Calculated properties

[rev-vdW-DF2] reaction Co(CH2CHCH2)(CO)3(g) + 1/2 CH3CH2OH(g) → Co(s) + 3/2 CH2CCH2(g) + 1/2 CH3CHO(g) + 3/2 CO2(g) (remark: this method missed its lab check, putting depositions too far uphill): electronic reaction energy = 1.43 eV, reaction free energy with each gas at 1 bar (200 °C) = -0.02 eV, reaction free energy with each gas at 1 bar (300 °C) = -0.29 eV, reaction free energy with each gas at 1 bar (400 °C) = -0.55 eV
[rev-vdW-DF2] the reaction Cu(dmap)2(g) + 2 Al(C2H5)3(g) → Cu(s) + 2 Al(C2H5)2(dmap)(g) + 2 C2H4(g) + H2(g), dmap: 1-dimethylamino-2-propoxide (remark: this method missed its lab check, putting depositions too far uphill): electronic reaction energy = -3.04 eV, reaction free energy with each gas at 1 bar (200 °C) = -4.22 eV, reaction free energy with each gas at 1 bar (300 °C) = -4.42 eV, reaction free energy with each gas at 1 bar (400 °C) = -4.62 eV
[rev-vdW-DF2] the reaction WCl5(g) + 5/6 (CH3)3CNH2(g) → W(s) + 5/6 CH3CCH(g) + 5/6 HCN(g) + 5 HCl(g) (remark: this method missed its lab check, putting depositions too far uphill): electronic reaction energy = 5.24 eV, reaction free energy with each gas at 1 bar (200 °C) = 1.33 eV, reaction free energy with each gas at 1 bar (300 °C) = 0.66 eV, reaction free energy with each gas at 1 bar (400 °C) = -0.03 eV
[rev-vdW-DF2] net deposition reaction TiBr4 (g) + 3 SiH3N(CH3)2 (g) -> TiSi (s) + 3 HN(CH3)2 (g) + 2 SiBr2 (g) + 3 H2 (g) (remark: this method missed its lab check, putting depositions too far uphill): electronic reaction energy = 3.50 eV, reaction free energy with each gas at 1 bar (200 °C) = 1.08 eV, reaction free energy with each gas at 1 bar (300 °C) = 0.58 eV, reaction free energy with each gas at 1 bar (400 °C) = 0.09 eV
[optB88-vdW//rev-vdW-DF2] the reaction Ni(EtCp)2(g) + 5 chd(g) → Ni(s) + 2 EtCpH(g) + 5 C6H6(g) + 4 H2(g), EtCpH: 1-ethylcyclopentadiene, chd: 1,3-cyclohexadiene (remark: this method missed its lab check, putting depositions too far uphill): electronic reaction energy = -2.02 eV, reaction free energy with each gas at 1 bar (200 °C) = -5.68 eV, reaction free energy with each gas at 1 bar (300 °C) = -6.26 eV, reaction free energy with each gas at 1 bar (400 °C) = -6.86 eV
[RPBE//rev-vdW-DF2] the reaction Ti(CH3)2Cp2(g) + 2/3 Si3H8(g) → TiSi2(s) + 2 CpH(g) + 1/2 C2H4(g) + 5/3 H2(g) + CH4(g) (remark: this method missed its lab check, putting depositions too far uphill): electronic reaction energy = -0.81 eV, reaction free energy with each gas at 1 bar (200 °C) = -2.92 eV, reaction free energy with each gas at 1 bar (300 °C) = -3.35 eV, reaction free energy with each gas at 1 bar (400 °C) = -3.77 eV
[optB88-vdW//rev-vdW-DF2] reaction ZrCp2Cl2(g) + Si2H6(g) → ZrSi2(s) + 2 CpH(g) + H2(g) + 2 HCl(g) (remark: this method missed its lab check, putting depositions too far uphill): electronic reaction energy = 3.38 eV, reaction free energy with each gas at 1 bar (200 °C) = 1.51 eV, reaction free energy with each gas at 1 bar (300 °C) = 1.13 eV, reaction free energy with each gas at 1 bar (400 °C) = 0.75 eV
[RPBE//rev-vdW-DF2] reaction MoCp2Cl2(g) + 1/2 Si2H6(g) → Mo(s) + 2 CpH(g) + SiCl2(g) + 1/2 H2(g) (remark: this method missed its lab check, putting depositions too far uphill): electronic reaction energy = 0.30 eV, reaction free energy with each gas at 1 bar (200 °C) = -1.34 eV, reaction free energy with each gas at 1 bar (300 °C) = -1.67 eV, reaction free energy with each gas at 1 bar (400 °C) = -1.99 eV
[RPBE//rev-vdW-DF2] reaction MoOCl4(g) + Si3H8(g) → MoSi2(s) + SiCl4(g) + 3 H2(g) + H2O(g) (remark: this method missed its lab check, putting depositions too far uphill): electronic reaction energy = -3.67 eV, reaction free energy with each gas at 1 bar (200 °C) = -4.93 eV, reaction free energy with each gas at 1 bar (300 °C) = -5.19 eV, reaction free energy with each gas at 1 bar (400 °C) = -5.45 eV
[rev-vdW-DF2] reaction Sc(N(CH3)2)3(g) + SiH3Cl(g) → ScSi(s) + 3 CH3NCH2(g) + 5/2 H2(g) + HCl(g) (remark: this method missed its lab check, putting depositions too far uphill): electronic reaction energy = 3.36 eV, reaction free energy with each gas at 1 bar (200 °C) = 0.05 eV, reaction free energy with each gas at 1 bar (300 °C) = -0.53 eV, reaction free energy with each gas at 1 bar (400 °C) = -1.12 eV
[r²SCAN+rVV10//rev-vdW-DF2] reaction 2 Co(CO)3(NO)(g) + SiHCl3(g) + 3 H2(g) → Co2Si(s) + 6 CO(g) + N2(g) + 3 HCl(g) + 2 H2O(g) (remark: this method missed its lab check, putting depositions too far uphill): electronic reaction energy = 1.61 eV, reaction free energy with each gas at 1 bar (200 °C) = -2.49 eV, reaction free energy with each gas at 1 bar (300 °C) = -3.34 eV, reaction free energy with each gas at 1 bar (400 °C) = -4.17 eV
[rev-vdW-DF2] reaction Co(iPr-amd)2(g) + 4 SiH2I2(g) → CoSi2(s) + 2 SiI4(g) + 4 CH3CCH(g) + 2 CH3CN(g) + 10 H2(g) + N2(g), iPr-amd: N,N'-diisopropylacetamidinate (remark: this method missed its lab check, putting depositions too far uphill): electronic reaction energy = 10.79 eV, reaction free energy with each gas at 1 bar (200 °C) = -0.53 eV, reaction free energy with each gas at 1 bar (300 °C) = -2.46 eV, reaction free energy with each gas at 1 bar (400 °C) = -4.41 eV
[optB88-vdW//rev-vdW-DF2] reaction Ir(hfac)(CO)2(g) + 4 CH3CH(CH3)OH(g) → Ir(s) + 4 CH3C(CH3)O(g) + 3/2 C2H2(g) + 4 CO(g) + 6 HF(g), hfac: hexafluoroacetylacetonate (remark: this method missed its lab check, putting depositions too far uphill): electronic reaction energy = 6.33 eV, reaction free energy with each gas at 1 bar (200 °C) = -2.63 eV, reaction free energy with each gas at 1 bar (300 °C) = -4.30 eV, reaction free energy with each gas at 1 bar (400 °C) = -5.98 eV
[rev-vdW-DF2] reaction Ru(C6H6)(chd)(g) + AlH(CH3)2(g) → RuAl(s) + 2 C6H6(g) + 1/2 H2(g) + 2 CH4(g), chd: 1,3-cyclohexadiene (remark: this method missed its lab check, putting depositions too far uphill): electronic reaction energy = -4.09 eV, reaction free energy with each gas at 1 bar (200 °C) = -5.40 eV, reaction free energy with each gas at 1 bar (300 °C) = -5.67 eV, reaction free energy with each gas at 1 bar (400 °C) = -5.93 eV
[optB88-vdW//rev-vdW-DF2] reaction 2 Ni(EtCp)2(g) + 3 Al(CH3)3(g) → Ni2Al3(s) + 4 cyclo[C(CHCH3)CHCHCHCH](g) + 5/4 C2H4(g) + 13/2 CH4(g) (remark: this method missed its lab check, putting depositions too far uphill): electronic reaction energy = -3.06 eV, reaction free energy with each gas at 1 bar (200 °C) = -6.79 eV, reaction free energy with each gas at 1 bar (300 °C) = -7.52 eV, reaction free energy with each gas at 1 bar (400 °C) = -8.23 eV
[RPBE//rev-vdW-DF2] the reaction 2 Cu(s) + Cu(P(CH3)3)(acac)(g) → Cu3P(s) + 3 C(s) + CO2(g) + 4 CH4(g), acac: acetylacetonate (remark: this method missed its lab check, putting depositions too far uphill): electronic reaction energy = -2.19 eV, reaction free energy with each gas at 1 bar (200 °C) = -4.82 eV, reaction free energy with each gas at 1 bar (300 °C) = -5.31 eV, reaction free energy with each gas at 1 bar (400 °C) = -5.79 eV